Computed values

compound  system  theory  remark  spin population summed over all Hf atoms [electrons]  spin population summed over all O atoms [electrons]  spin population summed over all Y atoms [electrons]
monoclinic HfO2  Y_Hf center, charge 0, spin 1/2, about C1 symmetry  hybrid DFT (HSE06)  a lower, rearranged state exists  -0.03  1.04  -0.01